Calculations on an O atom (neighbours Ga at 1.83 Å (which has 4 O), Zn at 1.93 Å (4 O), In at 2.10 Å (5 O)) in amorphous InGaZnO4 (cooled at 270 K/ps) (defect-free, quenched sample 1, 1 eV broadening, energy scale calibrated to ZnO's measured peak) with LAK with a full core hole on r²SCAN geometries (remark: such values missed their lab check; a learned potential made the glass) yield an onset of the O K-edge absorption (where the cross-section reaches 0.25 Mb) of 531.92 eV, a centroid of the O K-edge absorption (over 528 to 548 eV) of 538.38 eV, a peak energy of the O K-edge absorption (1st of 2 peaks) of 534.8 eV and a peak energy of the O K-edge absorption (2nd of 2 peaks) of 538.4 eV.